Computed values

crystal	case	theory	remark	ionization energy [eV]
ZrSSe	two-dimensional (2D) nanosheet	HSE06+SOC	doubtful	6.24
AsSbSTe2	two-dimensional (2D) nanosheet	DFT-PBE	doubtful	6.18
Bi3SbTe6	two-dimensional (2D) nanosheet, uniaxial ε = +1% along the shortest lattice translation	DFT-PBEsol	-	5.27
InS (indium(II) sulfide)	two-dimensional (2D) nanosheet, uniaxial ε = +4.5% along the shortest lattice translation	r2SCAN+D3(BJ)	-	6.56